Crystal  Symmetry  System  Method  Remark  Result
tetragonal Al₄PAsSb₂  I-4  -  MACE-MPA-0 (machine-learned potential)  -  bulk modulus K 66 GPa
rhombohedral InAlO₃  R3c  lattice fixed to that of GaAlO₃  MACE-MPA-0 (machine-learned potential)  without LO-TO splitting  highest Γ-point phonon frequency 806 1/cm
Li2TaNbO6  R3  +1.5% biaxial strain in the (10-10) plane  GGA-PBEsol  -  computed direct gap Eg,dir 4.077 eV
tetragonal TiAu₂  I4/mmm  (001)-plane biaxial strain: +1.6%  MACE-MPA-0 (machine-learned potential)  -  E_strained − E_unstrained 7.324 meV per atom; mean in-plane stress σ∥ (positive = tensile) 4.042 GPa